We ran r2SCAN meta-GGA on Y4Cu6MnS10 in P-1 and found that its centroid of the occupied S 3p PDOS (E_VBM = 0) is -3.71 eV.
We ran r²SCAN+rVV10 on Rb2Ag2ZrSeS3 in P1 and found that its centroid of the occupied Se 4p PDOS (E_VBM = 0) is -1.91 eV, its n(S 3p) per atom summed over filled states is 4.9 and its centroid of the occupied S 3p PDOS (E_VBM = 0) is -2.27 eV.
When La3Te4Br in Pnma is calculated with r²SCAN+rVV10, the centroid of the occupied Te 5p PDOS (E_VBM = 0) is -2.06 eV, the n(Br 4p) per atom summed over filled states is 5.2 and the centroid of the occupied Br 4p PDOS (E_VBM = 0) is -4.48 eV.
When Li2TlI2Br in P-4m2 is calculated with r²SCAN+rVV10, the centroid of the occupied Br 4p PDOS (E_VBM = 0) is -2.32 eV.
We ran r²SCAN+rVV10 on RbNaCeBr6 in P-31c and found that its centroid of the occupied Br 4p PDOS (E_VBM = 0) is -0.86 eV.
We ran r²SCAN+U+rVV10 on CsPbMnCl6 in P1 and found that its centroid of the occupied Mn 3d PDOS (E_VBM = 0) is -3.71 eV, its n(Cl 3p) per atom summed over filled states is 5.5 and its centroid of the occupied Cl 3p PDOS (E_VBM = 0) is -1.93 eV.
We ran r²SCAN+rVV10 on BaMgSnAs2 in Cmc21 and found that its centroid of the occupied As 4s PDOS (E_VBM = 0) is -10.20 eV, its n(As 4p) per atom summed over filled states is 4.5 and its centroid of the occupied As 4p PDOS (E_VBM = 0) is -2.01 eV.
We ran r²SCAN+rVV10 on Ce2H2IBr3 in P3m1 and found that its centroid of the occupied I 5p PDOS (E_VBM = 0) is -2.90 eV, its n(Br 4p) per atom summed over filled states is 5.3 and its centroid of the occupied Br 4p PDOS (E_VBM = 0) is -3.83 eV.
We ran r²SCAN+rVV10 on Rb2LiSbS4 in Fddd and found that its centroid of the occupied S 3p PDOS (E_VBM = 0) is -1.48 eV.
We ran r²SCAN+rVV10 on CsCdNpSe3 in Cmcm and found that its centroid of the occupied Np 5f PDOS (E_VBM = 0) is -0.70 eV, its n(Se 4p) per atom summed over filled states is 4.8 and its centroid of the occupied Se 4p PDOS (E_VBM = 0) is -2.95 eV.
When BaAg2SiSe2S2 in C2 is calculated with r²SCAN+rVV10, the centroid of the occupied Se 4p PDOS (E_VBM = 0) is -3.52 eV, the n(S 3p) per atom summed over filled states is 4.9 and the centroid of the occupied S 3p PDOS (E_VBM = 0) is -3.83 eV.
When TiGeSe3 in Pnma is calculated with r²SCAN+rVV10, the centroid of the occupied Se 4p PDOS (E_VBM = 0) is -3.04 eV.
When Cs2LiAsS4 in Fddd is calculated with r²SCAN+rVV10, the centroid of the occupied S 3p PDOS (E_VBM = 0) is -1.50 eV.
We ran r²SCAN+rVV10 on Ra3ThTe7 in Imm2 and found that its centroid of the occupied Te 5p PDOS (E_VBM = 0) is -1.65 eV.
We ran r²SCAN+rVV10 on Cs4InBr6 in P4/mnc and found that its centroid of the occupied Br 4p PDOS (E_VBM = 0) is -3.03 eV.
When Ag2TeSe2S in Cc is calculated with r²SCAN+rVV10, the centroid of the occupied Se 4p PDOS (E_VBM = 0) is -3.08 eV, the n(S 3p) per atom summed over filled states is 4.7 and the centroid of the occupied S 3p PDOS (E_VBM = 0) is -3.40 eV.
We ran r²SCAN+rVV10 on CaYCuTe2Se in Cmcm and found that its centroid of the occupied Te 5p PDOS (E_VBM = 0) is -2.62 eV, its n(Se 4p) per atom summed over filled states is 5.0 and its centroid of the occupied Se 4p PDOS (E_VBM = 0) is -3.54 eV.
We ran r²SCAN+rVV10 on K2TlAgBr5 in Cmc21 and found that its centroid of the occupied Ag 4d PDOS (E_VBM = 0) is -2.57 eV, its n(Br 4p) per atom summed over filled states is 5.5 and its centroid of the occupied Br 4p PDOS (E_VBM = 0) is -2.26 eV.
When In2Te3 in P21/c is calculated with r²SCAN+rVV10, the centroid of the occupied Te 5p PDOS (E_VBM = 0) is -2.36 eV.
When K2HgThI6 in R3 is calculated with r²SCAN+rVV10, the centroid of the occupied Th 5f PDOS (E_VBM = 0) is -1.21 eV, the n(I 5p) per atom summed over filled states is 5.4 and the centroid of the occupied I 5p PDOS (E_VBM = 0) is -1.54 eV.
We ran r²SCAN+rVV10 on CsLiSnTe2 in C2/m and found that its centroid of the occupied Te 5s PDOS (E_VBM = 0) is -10.41 eV, its n(Te 5p) per atom summed over filled states is 4.8 and its centroid of the occupied Te 5p PDOS (E_VBM = 0) is -1.65 eV.
When Ag5PuBr12 in C2/m is calculated with r²SCAN+rVV10, the centroid of the occupied Br 4p PDOS (E_VBM = 0) is -2.31 eV.
When RbTl2IrBr6 in Pmmn is calculated with r²SCAN+rVV10, the centroid of the occupied Ir 5d PDOS (E_VBM = 0) is -2.11 eV, the n(Br 4p) per atom summed over filled states is 5.4 and the centroid of the occupied Br 4p PDOS (E_VBM = 0) is -2.48 eV.
We ran r²SCAN+rVV10 on LaAgSe2 in P21/c and found that its centroid of the occupied Se 4p PDOS (E_VBM = 0) is -2.41 eV.